Calculations on Rh3IrGe4 [Pm] with vdW-DF-cx yield a density of electronic states g(E) within roughly 0.4 eV on either side of the Fermi level of 0.476 states/eV per atom.
With r2SCAN+rVV10, we obtain for pyrite-type IrO2 a density of electronic states g(E) within roughly 0.4 eV on either side of the Fermi level of 0.622 states/eV per atom.
Calculations on K2AuAgO4 [Amm2] with MACE-MPA-0 (machine-learned potential) yield a formation enthalpy of -0.89 eV/atom.
With DFT (PBEsol), we obtain for a (110) film of Fe2PtAu (about 8 Å thick, with Ag for the outermost Au) a total magnetic moment per atom of 1.60 μB/atom.
Calculations on SrBi2O4 [R-3m] with HSE06+D3 yield a volume of 19.5 Å3/atom.
Calculations on a Pd-on-Ru substitution (PdRu) (site 1 of 3) in Sc6Ru5Fe [C2/m] (on 1 of 10 sublattice sites) with LDA (VWN) yield a density of electronic states g(E) within roughly 0.4 eV on either side of the Fermi level of 0.888 states/eV per atom, a spin polarization near the Fermi level of -34.96 %, a total magnetic moment per cell of 4.175 μB and a maximum spin magnetic moment on a single atom of 2.025 μB.
Calculations on a neutral S monovacancy (VS) (site 5 of 6) in ScIn3S6 [P2_1/m] (40-atom supercell, elemental reference states) with hybrid DFT (HSE06) (remark: doubtful: it includes the strain energy of another functional's geometry) yield a formation energy E_f of 3.39 eV.
With hybrid DFT (HSE06), we obtain for YPt2Si(100) [Pnma] (film thickness 3.6 Å) a computed VBM–CBM gap of 0.00 eV.
Calculations on a Ti-on-Hf substitution (TiHf) in HfPd3 [Pm-3m] (on 1 of 8 sublattice sites) with vdW-DF2 (remark: doubtful: the average over energy may be far from the value at the Fermi level itself, and can even change the other way) yield a density of electronic states g(E) within roughly 0.4 eV on either side of the Fermi level of 0.289 states/eV per atom.
Calculations on LaRuFeSi2 [I-4m2] with DFT (PBEsol) yield a formation enthalpy of -0.75 eV/atom.
Calculations on a Ni-on-Rh substitution (NiRh) in Rh2PdSb [I4/mmm] (on 1 of 16 sublattice sites) with hybrid DFT (HSE06) yield a substitutional energy of 0.26 eV.
Calculations on Zr3Pd2In(110) [P4/mmm] (film thickness 6.6 Å) with DFT (r2SCAN) yield a computed VBM–CBM gap of 0.00 eV.
With DFT (PBEsol), we obtain for a neutral Sc antisite on the Ir site (ScIr) in ScTiIrCo [F-43m] (32-atom supercell, elemental reference states) a formation energy E_f of 3.15 eV.
With PET-OMat-S (machine-learned potential), we obtain for Ni2AuIn4 [R-3m] a frequency of the lowest Γ-point optical mode (negative values denote imaginary frequencies) of 65.79 cm^-1.
Calculations on NaAgN2O4 [Fdd2] with TASK yield a computed min. direct gap of 2.590 eV.
With DFT (r2SCAN), we obtain for PtSe [P63/mmc] a density of electronic states g(E) within roughly 0.4 eV on either side of the Fermi level of 0.544 states/eV per atom.
With PBEsol+D3(BJ), we obtain for the (11-20) surface of LiCaGaF6 [P312] (5.1 Å film) an IP of 8.37 eV.
With PET-OMAD-S (machine-learned potential), we obtain for SrIn2P2 [R-3m] a formation enthalpy of -0.61 eV/atom.
Calculations on SnGe4Si7 [Cm] with DFT (PBEsol) yield a cell length a of 14.70 Å, a lattice parameter b of 3.937 Å, a c-axis lattice parameter of 9.445 Å, a density of 3.830 g/cm3, a nearest-neighbor distance averaged over all atoms of 2.396 Å and a β (conventional cell) of 106.0 deg.
With DFT (r2SCAN), we obtain for FePt2(001) [I4_1/amd] (film thickness 5.7 Å) a density of electronic states g(E) within roughly 0.2 eV on either side of the Fermi level of 0.850 states/eV per atom and a maximum spin magnetic moment on a single atom of 3.579 μB.
Calculations on a neutral Ge monovacancy (VGe) (next to 1 Si and 3 Sn) in Si7Ge2Sn5 [Cm] (42-atom supercell, elemental reference states) with hybrid DFT (HSE06) (remark: doubtful: it includes the strain energy of another functional's geometry) yield a formation energy E_f of 2.12 eV.
With r2SCAN+SOC, we obtain for a neutral S vacancy (next to 1 Bi and 5 Sr) in Sr3BiS4 [I4/mmm] (32-atom cell) a density of electronic states g(E) within roughly 0.4 eV on either side of the Fermi level of 0.216 states/eV per atom.
Calculations on Ag2GaS3(010) [Cc] (film thickness 17.9 Å) with DFT (PBEsol) yield a WF of 5.97 eV.
With DFT (PBEsol), we obtain for a neutral Al antisite on the Ge site (AlGe) in La3RhAl3Ge2 [P31m] (27-atom supercell, elemental reference states) a formation energy E_f of 1.20 eV.
With PET-OMat-S (machine-learned potential), we obtain for Hf2BN [Cmcm] a volume of 12.3 Å3/atom.
With DFT (PBEsol), we obtain for Li2HgSiSe4(100) [I-42m] (film thickness 8.6 Å) a computed min. direct gap of 0.724 eV.
With HSE12s, we obtain for Ag2Cu3F8(110) [C2/m] (film thickness 5.1 Å) a total magnetic moment per atom of 0.23 μB/atom.
Calculations on InGaO3 II with MVS yield a computed max. energy gap near EF of 2.603 eV and a computed E_LUMO − E_HOMO of 2.603 eV. As measured, InGaO3 (β-Ga2O3 type, C2/m) has a band gap of 3.3 eV (approximate).
Calculations on IrNiO4(110) [I4_1md] (film thickness 6.6 Å) with DFT (PBEsol) yield a nearest-neighbor distance averaged over all atoms of 1.881 Å, a film thickness t from the outermost nuclear positions of 6.262 Å and a minimum interatomic distance of 1.853 Å.
With DFT (r2SCAN), we obtain for Cd3Zn2S3Te2 [I-4m2] (remark: doubtful) a directionally averaged hole effective mass (harmonic mean) of 0.311 m0.
With hybrid DFT (HSE06), we obtain for a neutral Zr monovacancy (VZr) (next to 8 In, 1 Mg and 3 Zr) in MgZr5In6 [P-1] (24-atom supercell, elemental reference states) (remark: doubtful: it includes the strain energy of another functional's geometry) a formation energy E_f of 1.25 eV.
Calculations on Mg2ZnNiO4 [Cmmm] with DFT (PBEsol) (remark: not the ground state) yield a bulk modulus B0 of 179 GPa.